Computed values

MgZnO2:Ce (space group Pmc2₁) with Ce substituting 12.5% of Mg, [Ce_Mg] = 2.6×10²¹ cm⁻³, ordered alloy, neutral dopants in a periodic supercell, undoped r2SCAN lattice parameters, without SOC by TASK on r2SCAN geometries (remark: not checked against measurements) -> Fermi level relative to the conduction band minimum of the undoped host at the same electron concentration with a jellium background 1.511 eV
GaAlAs2 (P-4m2) at a substitutional Si doping level of 1.4×10²¹/cm³ (12.5% of Ga positions), ordered alloy, neutral dopants in a periodic supercell, undoped r2SCAN lattice parameters, without SOC by HSE06 on r2SCAN geometries (remark: not checked against measurements; the sampled k-points may miss some valleys) -> Fermi level relative to the conduction band minimum of the undoped host at the same electron concentration with a jellium background 0.505 eV
bulk AlAs (F-43m) in which 3.12% of the aluminum sites are occupied by silicon (impurity density 6.8×10²⁰ cm⁻³), without spin-orbit coupling, periodic arrangement of neutral dopant atoms, undoped bulk r2SCAN cell dimensions by LAK on r2SCAN geometries (remark: not checked against measurements) -> rigid-band Fermi level above the CBM of the pristine host at the same electron density 0.301 eV, density of states at E_F with the host bands unperturbed and E_F shifted to give the same electron concentration 3.9e+21 per eV per cm³
InGaZnO4 (R3m) with Ti on 4% of the In sites (4.9×10²⁰ cm⁻³), crystal with Ga and Zn in separate layers, periodic array of neutral dopants, at the undoped r2SCAN lattice, no spin-orbit coupling by TASK on r2SCAN geometries (remark: not checked against measurements; dopant states pin the Fermi level, so the carrier count is an estimate) -> rigid-band Fermi level above the CBM of the pristine host at the same electron density 0.646 eV, density of states at E_F with the host bands unperturbed and E_F shifted to give the same electron concentration 1.1e+21 per eV per cm³
ZnSe (F-43m) with I on 1.56% of the Se sites (3.4×10²⁰ cm⁻³), periodic array of neutral dopants, at the undoped r2SCAN lattice, no spin-orbit coupling by LAK on r2SCAN geometries (remark: not checked against measurements) -> E_F − E_C 0.796 eV
In-doped MgZnO2 (Pmc2₁) with 3.12% of the Zn sites replaced by In (6.6×10²⁰ cm⁻³), ordered alloy, neutral dopants in a periodic supercell, undoped r2SCAN lattice parameters, without SOC by r2SCAN meta-GGA (remark: not checked against measurements) -> Fermi level relative to the conduction band minimum of the undoped host at the same electron concentration with a jellium background 0.754 eV
In2O3 (Ia-3) with Ti on 1.56% of the In sites (4.8×10²⁰ cm⁻³), periodic array of neutral dopants, site beside 6 O, at the undoped r2SCAN lattice, site symmetry 2, no spin-orbit coupling by r2SCAN meta-GGA (remark: not checked against measurements; another form is close in energy, and other methods may prefer it) -> rigid-band Fermi level above the CBM of the pristine host at the same electron density 0.845 eV, density of states at E_F with the host bands unperturbed and E_F shifted to give the same electron concentration 1.1e+21 per eV per cm³
MgZnO2:Al (space group Pmc2₁) with Al substituting 6.25% of Zn, [Al_Zn] = 1.3×10²¹ cm⁻³, ordered alloy, neutral dopants in a periodic supercell, undoped r2SCAN lattice parameters, without SOC by HSE06 on r2SCAN geometries (remark: not checked against measurements) -> E_F − E_C 1.135 eV